amorphous Ga-Zn oxide (Ga:Zn = 1:5), Zn atom (with a share of the trapped electrons; neighbours O at 1.95, 1.99 and 1.99 Å; nearest metal Zn at 2.38 Å; 2.07 Å from the defect) at an O vacancy (charge 0; the missing O was bonded to 5 Zn; nearest metals Zn at 1.9 Å, Zn at 2.0 Å, Zn at 2.1 Å, Zn at 2.4 Å and Zn at 2.6 Å) / r2SCAN (remark: not checked against measurements; a learned potential made the glass; with the core hole its sign may differ) / initial-state Zn 1s core-level binding energy shift relative to the Zn average in the defect-free film 0.74 eV / initial-state Zn 1s core-level shift (CLS) from the same atom's binding energy in the pristine structure 0.34 eV
a-Ga-Zn-O (cation ratio Ga:Zn = 1:2), Zn atom (bonded to 4 O; 3.07 Å from the defect) at an O vacancy holding one H (charge +1; as H on metal; the missing O was bonded to 1 Ga and 3 Zn; nearest metals Ga at 1.8 Å, Zn at 2.0 Å, Zn at 2.3 Å, Zn at 3.1 Å and Ga at 3.4 Å) / r2SCAN (remark: not checked against measurements; a learned potential made the glass; includes a lasting rearrangement of the glass; without the cell's charged background, about 0.2 eV higher per unit of positive charge; with the core hole its sign may differ) / initial-state Zn 1s core-level binding energy shift relative to the Zn average in the defect-free film 0.28 eV / initial-state Zn 1s core-level shift (CLS) from the same atom's binding energy in the pristine structure 0.24 eV
amorphous Ga-Zn oxide (Ga:Zn = 1:1), Zn atom (bonded to 3 O and 1 H; to 4 O without the defect; 1.67 Å from the defect) at an O vacancy holding one H (charge +1; as H on metal; the missing O was bonded to 2 Ga and 1 Zn; nearest metals Ga at 1.5 Å, Ga at 2.1 Å, Zn at 2.3 Å, Ga at 3.3 Å and Ga at 3.4 Å) / r2SCAN (remark: not checked against measurements; a learned potential made the glass; without the cell's charged background, about 0.2 eV higher per unit of positive charge; with the core hole its sign may differ) / initial-state Zn 1s core-level binding energy shift relative to the Zn average in the defect-free film 0.68 eV / initial-state Zn 1s core-level shift (CLS) from the same atom's binding energy in the pristine structure 0.65 eV
amorphous In-Ga-Zn-O (In:Ga:Zn = 1:3:6), Zn atom (bonded to 4 O; 2.86 Å from the defect) at an O vacancy (charge +2; the missing O was bonded to 1 In and 3 Zn; nearest metals Zn at 2.0 Å, Zn at 2.0 Å, In at 2.4 Å, Zn at 2.5 Å and Zn at 2.9 Å) / r2SCAN (remark: not checked against measurements; a learned potential made the glass; without the cell's charged background, about 0.2 eV higher per unit of positive charge; with the core hole its sign may differ) / initial-state Zn 1s core-level binding energy shift relative to the Zn average in the defect-free film 0.22 eV / initial-state Zn 1s core-level shift (CLS) from the same atom's binding energy in the pristine structure -0.02 eV